Computed values

Within EAM (force field), tetragonal TaPt$_{4}$ (I4/m) is found to have a cell volume per atom of 15.7 Å3/atom.
The neutral point defect V$_{S}$ in orthorhombic Sc$_{4}$As$_{3}$S (Cmmm) (calculated in a cell of 32 atoms) was studied in r2SCAN meta-GGA, where its mean outward displacement of first-shell atoms from the defect site equals 0.060 angstrom and its greatest distance moved by any host atom equals 0.064 angstrom.
Within DFT (PBEsol), Zr5Te4 (I4/m) is found to have a formation energy from the elements of -0.92 eV atom⁻¹.
tetragonal HfW$_{3}$N$_{2}$ (P4mm) was studied in HSE06 hybrid DFT, where its N(E) within ~0.4 eV of E$_{F}$ equals 0.239 states/eV per atom, its polycrystalline shear modulus in the Voigt-Reuss-Hill approximation equals 176.8 GPa, its E$_{Hill}$ equals 449.6 GPa, its elastic tensor component C$_{11}$ equals 567.8 GPa, its elastic tensor component C$_{12}$ equals 237.8 GPa and its elastic tensor component C$_{13}$ equals 196.0 GPa.
Within r2SCAN meta-GGA, the orthorhombic Ta$_{2}$Ge (100) surface (Pnma) (thickness t = 6.8 Å) is found to have a mean nearest-neighbour (NN) spacing of 2.594 angstrom, an extent of the slab's atomic coordinates along the surface normal of 5.406 angstrom and a shortest nearest-neighbor distance of 2.530 angstrom.
Within r2SCAN meta-GGA, the point defect Al$_{Ga}$ (next to 4 Sb) in triclinic Ga$_{7}$P$_{2}$As$_{2}$Sb$_{3}$ (P1) (1/14 substitution) is found to have a computed width of the largest electronic gap close to E$_{F}$ of 0.347 eV and a computed energy of the lowest unoccupied state relative to the highest occupied state of 0.347 eV.
the rhombohedral MgCd$_{3}$S$_{2}$Se$_{2}$ (11-20) surface (R3m) (thickness t = 10.5 Å) was studied in AM05, where its IP equals 5.65 eV.
cubic AgAu$_{3}$Sn$_{4}$Sb$_{4}$ (P-43m) was studied in AM05, where its compression modulus equals 73 GPa.
Within HSE06 hybrid DFT, the tetragonal Nb$_{2}$MoGa$_{2}$ (101) surface (P4/mbm) (thickness t = 10.9 Å) (remark: doubtful: it includes the strain energy of another functional's geometry) is found to have a surface energy per unit area of 2.52 J m⁻².
Within DFT (PBEsol), C substituting for B in AlB2-type MgB2 (P6/mmm) (1 in 48) is found to have an energy of substitution of 0.09 eV.
The (110) surface of In4SnTe5 (I4/mmm) (12.4 Å film) was studied in HSE06 hybrid DFT, where its N(E) within ~0.2 eV of E$_{F}$ equals 0.388 states/eV per atom.
Within DFT (PBEsol), WAlN2 (P3m1) is found to have a compression modulus of 253 GPa.
The point defect Ga$_{Al}$ in hexagonal Sc$_{4}$AlN$_{3}$ (P6$_{3}$/mmc) (16.7% Ga-doped) was studied in r2SCAN meta-GGA, where its N(E) within ~0.4 eV of E$_{F}$ equals 0.227 states/eV per atom.
Within HISS, the neutral point defect V$_{Hf}$ (next to 4 C and 2 N) in orthorhombic Hf$_{2}$Ta$_{2}$C$_{3}$N (Pmmm) (calculated in a cell of 32 atoms) is found to have a N(E) within ~0.4 eV of E$_{F}$ of 0.140 states/eV per atom.
monoclinic Cu$_{2}$Ga$_{2}$Te$_{3}$S (C2) was studied in DFT (PBEsol), where its energy at which optical absorption first reaches 10 per micrometre equals 1.396 eV, its reflectivity at 589 nm equals 36.15 %, its n(589 nm) equals 3.419, its imaginary part of the refractive index at 589 nm equals 1.376, its n(193 nm) equals 1.556 and its imaginary part of the refractive index at 193 nm equals 2.255.
LaAl2SnSi (Cmcm) was studied in r2SCAN meta-GGA, where its N(E) within ~0.4 eV of E$_{F}$ equals 0.587 states/eV per atom and its highest Γ-point phonon frequency of the simulation cell equals 343.1 cm^-1.
Within HSE06 hybrid DFT, the tetragonal Y$_{2}$Pd$_{2}$In (100) surface (P4/mbm) (thickness t = 7.7 Å) is found to have a computed band gap of 0.00 eV.
Within HSE06 hybrid DFT, the tetragonal NiCuIn$_{4}$ (101) surface (P4/mmm) (thickness t = 3.6 Å) (remark: doubtful) is found to have a workfunction of 4.03 eV.
Within DFT (PBEsol), a slab model of the (110) surface of CaP$_{3}$ (thickness of about 11 Å, with substitution of the outermost P by Sb) is found to have a workfunction of 4.34 eV.
orthorhombic Pd$_{3}$Se (Cmcm) was studied in r2SCAN meta-GGA, where its unit-cell edge length a equals 7.677 angstrom, its unit-cell parameter b equals 5.586 angstrom and its lattice parameter c equals 6.218 angstrom.
tetragonal TiZr$_{2}$Ga$_{2}$ (P4/mbm) was studied in WC, where its magnetic moment per atom equals 0.29 μB per atom.
Within r²SCAN+D3(BJ)-ATM, Zr substituting for Ti in K2TiO3 (Cmcm) (1 in 6) (remark: doubtful: it includes the strain energy of another functional's geometry) is found to have an energy of substitution of -0.01 eV.
monoclinic Y$_{3}$BiTe$_{2}$ (C2/m) was studied in DFT (PBEsol) (remark: doubtful: it relaxed to a cell whose proportions differ from the given one's by over 8%), where its Debye temperature Θ$_{D}$ from the average sound velocity equals 226.0 K.
Within HSE06 hybrid DFT, cubic Mg$_{2}$Sc$_{6}$O (Fm-3m) is found to have a N(E) within ~0.4 eV of E$_{F}$ of 0.722 states/eV per atom.